Calculated properties

At the GGA-PBEsol level, trigonal CdCuO3Zn in P3m1 shows an electronic density of states near the Fermi level (within about 0.4 eV) of 0.416 states/eV per atom, an electron spin polarization in an energy window around E_F of -21.48 % and a maximum atom-resolved spin moment of 0.385 μB. According to GGA-PBEsol, monoclinic PtSi2Ti in Pm (+3% strain along [100], no Poisson relaxation) has an electronic density of states near the Fermi level (within about 0.4 eV) of 0.630 states/eV per atom, a strain-induced change in total energy of 10.59 meV per atom and a uniaxial stress (tension positive) of 7.091 GPa. At the r2SCAN+D3(BJ) level, orthorhombic MoS8Ta2W in Pmm2 (under biaxial strain of -3% in the (010) plane, other dimensions fixed) shows an electronic density of states near the Fermi level (within about 0.4 eV) of 0.401 states/eV per atom, a strain-induced change in total energy of 32.22 meV per atom and an average in-plane normal stress (+ tensile, − compressive) of -9.358 GPa. At the GGA-PBEsol level, trigonal AuCuSn2 in P-3m1 shows an electronic density of states near the Fermi level (within about 0.4 eV) of 0.326 states/eV per atom. According to GGA-PBE, tetragonal CrHf5N6 in P4/mmm (in the unit cell of Hf5TiN6) has an electronic density of states near the Fermi level (within about 0.4 eV) of 0.316 states/eV per atom, an electron spin polarization in an energy window around E_F of 7.14 % and a maximum atom-resolved spin moment of 3.039 μB. According to GGA-PBEsol, orthorhombic BeInN in Cmce has an electronic density of states near the Fermi level (within about 0.4 eV) of 0.097 states/eV per atom, an arithmetic mean of the Voigt and Reuss shear moduli of 51.42 GPa and an E_VRH of 127.5 GPa. According to PBE+D3(BJ), W2MoNbSe8 in P3m1 (at 4 GPa) has an electronic density of states near the Fermi level (within about 0.4 eV) of 0.215 states/eV per atom. According to r²SCAN, trigonal Co9TaTiW in P3m1 (-2.4% [0001] uniaxial strain) has an electronic density of states near the Fermi level (within about 0.4 eV) of 0.821 states/eV per atom, a strain-induced change in total energy of 10.33 meV per atom and a uniaxial stress (tension positive) of -11.97 GPa. At the GGA-PBE level, TaNbN2 in Pmm2 (Pmm2 order with 17% unlike pairs) shows an electronic density of states near the Fermi level (within about 0.4 eV) of 0.087 states/eV per atom. According to GGA-PBE, trigonal HfNbP2 in P-3m1 (P-3m1 ordering, 25% unlike pairs) has an electronic density of states near the Fermi level (within about 0.4 eV) of 0.464 states/eV per atom. According to LAK, HfTa3O8 in C2/m has an electronic density of states near the Fermi level (within about 0.4 eV) of 0.393 states/eV per atom. According to optB88-vdW, hexagonal AlAs3B2 in P-6m2 (under 8 GPa) has an electronic density of states near the Fermi level (within about 0.4 eV) of 0.262 states/eV per atom.